BaAlSiH (space group No. 156) by PBEsol on HSE06 bands with spin–orbit coupling → electron mobility at 300 K (along c) 45.48 cm²/(V s), hole mobility at 300 K (mean over directions) 105.3 cm²/(V s), hole mobility at 300 K (in the basal plane) 123.3 cm²/(V s), hole mobility at 300 K (along c) 69.19 cm²/(V s)